Compound	Space group	System	Theory	Remark	Result	measured
sphalerite (ZnS)	-	scandium atom occupying a zinc lattice site (Sc_Zn), on 1 of 27 sublattice sites	DFT (LDA)	doubtful: the moment doesn't fit the electron count, so bands are partly filled on this k-mesh	net μ_spin per cell 0.750 Bohr magnetons; largest local spin magnetic moment μ_spin 0.413 Bohr magnetons	-
Au₂AgZn	P4/mmm	(110)-oriented surface, 8.3 Å thick	r2SCAN+SOC	-	surface energy γ 1.01 J m⁻²	-
Ti5Rh3	P4/mmm	Ta substituting for Ti (site 1 of 3), 1 in 20	r2SCAN-L	-	DOS within ~0.4 eV of EF 0.865 states/eV per atom	-
ScZr₄Co₅	P4/mmm	(110)-oriented surface, 8.9 Å thick	hybrid DFT (HSE06)	-	DOS within ~0.2 eV of EF 0.514 states/eV per atom; near-EF spin polarization -0.22 %; largest local spin magnetic moment μ_spin 1.730 Bohr magnetons	-
Ti₂Ni₂GeSi	Pmc2₁	(010)-oriented surface, 7.0 Å thick	DFT (r2SCAN)	-	E_vac − EF 4.00 eV	-
La₃Pd₂Au₃	Cmcm	(110)-oriented surface, 7.7 Å thick	PET-OMAD-S (machine-learned potential)	-	surface energy γ 1.09 J m⁻²	-
FeCoNi6	Cmcm	-	HISS	-	calculated Eg 0.00 eV	-
YTi3Pd12	P4/mmm	-	DFT (r2SCAN)	-	DOS within ~0.4 eV of EF 0.212 states/eV per atom	-
ZrPtGe	Pnma	(001) surface, 7.7 Å film	hybrid DFT (HSE06)	-	calculated Eg 0.00 eV	-
PdTl₂	I4/mcm	(101)-oriented surface, 10.9 Å thick	HSEsol+SOC	-	calculated Eg 0.00 eV	bulk PdTl2 (C16, I4/mcm): band gap 0 eV (a metal, no gap)
RbLaS₂	R3̄m	(112̄0)-oriented surface, 4.3 Å thick	DFT (r2SCAN)	-	surface energy γ 0.54 J m⁻²	-
BaCuGe₃	-	(100)-oriented slab, around 9 Å in thickness, indices relative to the ordered structure's axes	DFT (LDA)	doubtful	DOS within ~0.2 eV of EF 0.301 states/eV per atom	-